r²SCAN+rVV10 predicts that CsEuAsSe$_3$ (P2$_1$/c) (remark: the magnetic order is undecided) has a magnetic moment of 1.17 μB per atom.